Crystal; Space group; Case; Theory; Remark; Result
Nb2SrBa3O9; P-3m1; +2.4% axial strain in the [11-20] direction; MS-PBEl; doubtful: the result may have an error that comes from the set-up or the analysis; mean electron mass 0.88 m_e
InCu2AgNi2; P3m1; -; GGA-PBEsol; -; "lattice constant a 4.188 Å; lattice constant c 5.244 Å; density 9.741 g/cm³; mean distance to the nearest neighbour 2.547 Å"